DFT results

crystal, system, functional, remark, thermodynamic threshold energy at 0 K [eV]
gas-phase dissociative ionization e⁻ + n-C4H10 → nPr⁺ (rearranged) + CH3 + 2 e⁻, parent molecule: butane, CCSD(T)//ωB97X-D3(BJ), -, 11.03
dissociative ionization of gaseous LaO by electron impact to form La⁺ + O + 2 e⁻, -, B2GP-PLYP-D3(BJ)//ωB97X-D3(BJ), not checked against measurements; an atom's spin-orbit lowering may be too small, 13.44
gas-phase dissociative ionization e⁻ + tBuNH2 → (CH3)2CNH2 + CH3⁺ + 2 e⁻, parent molecule: tert-butylamine, CCSD(T)//ωB97X-D3(BJ), -, 13.30
the gas-phase dissociative electron attachment e⁻ + CFCl2Br → CFClBr⁻ + Cl, -, ωB97M-V//ωB97X-D3(BJ), not checked against measurements, 1.02